Calculated properties

Compound & Symmetry & Case & Functional & Remark & Result \\
\hline
K1 S2 Y1 & P-3m1, No. 164 & - & r2SCAN & - & average high-frequency dielectric constant 4.359; direction-averaged n(0) 2.088; optical anisotropy Δn (n$_e$ − n$_o$) -0.230 \\
Ba1 La4 O9 Sr2 & R3, No. 146 & - & r2SCAN & - & average high-frequency dielectric constant 3.869; direction-averaged n(0) 1.967; optical anisotropy Δn (n$_e$ − n$_o$) -0.014 \\
ordered MgSn$_{0.5}$Ge$_{0.5}$As$_2$ & I-4, No. 82 & - & PBEsol & doubtful & average high-frequency dielectric constant 12.17; direction-averaged n(0) 3.489 \\
GeTe2 & Fdd2 & - & r2SCAN & doubtful & average high-frequency dielectric constant 8.669; direction-averaged n(0) 2.944 \\
RbBrF2 & P63/mmc & - & LDA & - & average high-frequency dielectric constant 2.316; direction-averaged n(0) 1.522; optical anisotropy Δn (n$_e$ − n$_o$) 0.197 \\
In2 Rb1 Se4 Tl1 & P-6m2, No. 187 & +2% biaxial strain parallel to (10-10) & PBEsol & doubtful & average high-frequency dielectric constant 9.263; direction-averaged n(0) 3.044 \\
Cd1 K2 S4 Sn1 & I-4, No. 82 & - & r2SCAN & - & average high-frequency dielectric constant 4.188; direction-averaged n(0) 2.046; optical anisotropy Δn (n$_e$ − n$_o$) -0.091 \\
Al2 Hf1 O5 & Cmcm, No. 63 & - & r2SCAN+D3(BJ) & - & average high-frequency dielectric constant 3.339; direction-averaged n(0) 1.827 \\
KNa2POS3 & Cm & - & SOGGA & - & average high-frequency dielectric constant 3.470; direction-averaged n(0) 1.863 \\
Al1 Bi1 O3 & P4mm, No. 99 & - & r2SCAN+D3(BJ)-ATM & - & average high-frequency dielectric constant 5.261; direction-averaged n(0) 2.294; optical anisotropy Δn (n$_e$ − n$_o$) -0.309 \\
anatase-type TaNO & - & -1.5% biaxial strain parallel to (001) & LDA & - & average high-frequency dielectric constant 7.600; direction-averaged n(0) 2.757; optical anisotropy Δn (n$_e$ − n$_o$) -0.110 \\
As2 Lu1 O8 Sc1 & I-4, No. 82 & - & PBEsol & - & average high-frequency dielectric constant 4.445; direction-averaged n(0) 2.108; optical anisotropy Δn (n$_e$ − n$_o$) -0.061 \\
Ag1 K1 O2 Tl2 & Cm, No. 8 & at the lattice parameters of KNaTl$_2$O$_2$ & PBEsol & doubtful & average high-frequency dielectric constant 7.833; direction-averaged n(0) 2.799 \\
Ge1 In1 K1 O6 Si1 & C2, No. 5 & - & r2SCAN & - & average high-frequency dielectric constant 3.088; direction-averaged n(0) 1.757 \\
Al1 Br1 Cu1 Ga1 S3 & Cm, No. 8 & +3% shear, axes [001] and [010] & PBEsol & doubtful & average high-frequency dielectric constant 6.221; direction-averaged n(0) 2.494 \\
Be3 Hg1 S4 & P-43m, No. 215 & - & PBEsol & - & average high-frequency dielectric constant 6.462; κ$_l$,avg (300 K) 10.14 W m-1 K-1; isotropic average of the lattice thermal conductivity tensor at room temperature in the absence of isotopic disorder 10.29 W m-1 K-1; direction-averaged n(0) 2.542; optical anisotropy Δn (n$_e$ − n$_o$) 0.000 \\
Sr2MgN6C6O6 & R-3 & - & PBEsol & - & average high-frequency dielectric constant 3.468; direction-averaged n(0) 1.862; optical anisotropy Δn (n$_e$ − n$_o$) -0.327 \\
ZnGaAlS2O2 & C2 & - & r2SCAN+D3(BJ) & - & average high-frequency dielectric constant 4.267; direction-averaged n(0) 2.066 \\
Cl4 K1 Rb2 Tl1 & P2/m, No. 10 & - & HLE16 & - & average high-frequency dielectric constant 2.183; direction-averaged n(0) 1.478 \\
ordered K$_2$Se$_{0.5}$Te$_{0.5}$ & R-3m, No. 166 & - & r2SCAN & - & average high-frequency dielectric constant 3.168; direction-averaged n(0) 1.780; optical anisotropy Δn (n$_e$ − n$_o$) 0.000 \\
ordered Mg$_{0.75}$Zn$_{0.25}$S & P-43m, No. 215 & - & PBEsol & - & average high-frequency dielectric constant 4.551; direction-averaged n(0) 2.133; optical anisotropy Δn (n$_e$ − n$_o$) 0.000 \\
Hf2 Se6 Zr1 & Cm, No. 8 & - & r2SCAN & doubtful & average high-frequency dielectric constant 11.03; direction-averaged n(0) 3.322 \\
Ag1 Se2 Y1 & P-42$_1$m, No. 113 & - & r2SCAN & - & average high-frequency dielectric constant 7.835; direction-averaged n(0) 2.799 \\
ordered Zn$_{0.5}$Hg$_{0.5}$PbS$_2$ & P-42m, No. 111 & - & HLE16 & - & average high-frequency dielectric constant 5.456; direction-averaged n(0) 2.336 \\
Bi1 In1 O3 & R3c, No. 161 & - & r2SCAN & - & average high-frequency dielectric constant 5.329; direction-averaged n(0) 2.308; optical anisotropy Δn (n$_e$ − n$_o$) -0.079 \\
FrRb2TaO4 & I-42m & - & r2SCAN & - & average high-frequency dielectric constant 2.716; direction-averaged n(0) 1.648; optical anisotropy Δn (n$_e$ − n$_o$) -0.003 \\
Ga3 Ge2 O14 Sb1 Sr3 & P321, No. 150 & - & SOGGA & - & average high-frequency dielectric constant 3.487; direction-averaged n(0) 1.867; optical anisotropy Δn (n$_e$ − n$_o$) 0.023 \\
In2 O6 Sn1 Zn1 & R3, No. 146 & - & PBEsol & doubtful & average high-frequency dielectric constant 5.009; direction-averaged n(0) 2.238 \\
Cd3 S2 Se4 Zn3 & P3m1, No. 156 & - & PBEsol & doubtful & average high-frequency dielectric constant 7.190; κ$_l$,avg (300 K) 4.844 W m-1 K-1; phonon thermal conductivity κ$_{ph}$ in the plane normal to c at room temperature 5.313 W m-1 K-1; κ$_L$,c(300 K) 3.905 W m-1 K-1; isotropic average of the lattice thermal conductivity tensor at room temperature in the absence of isotopic disorder 4.955 W m-1 K-1; direction-averaged n(0) 2.682 \\
SrAgSCl & P4/nmm & - & AK13 & - & average high-frequency dielectric constant 4.405; direction-averaged n(0) 2.099 \\
Ba1 F1 Se2 Y1 & P4/mmm, No. 123 & -3% biaxial strain parallel to (001) & LDA & - & average high-frequency dielectric constant 6.004; direction-averaged n(0) 2.450; optical anisotropy Δn (n$_e$ − n$_o$) -0.423 \\
Au1 Br1 I3 K5 & Cm, No. 8 & - & PBEsol & - & average high-frequency dielectric constant 3.080; direction-averaged n(0) 1.755 \\